[HSEsol] Mg2TeS (space group I-42d): magnetic moment = 0.00 μB per atom
[DFT-PBE] AgZr2 (space group I4/mmm, No. 139): magnetic moment = 0.00 μB per atom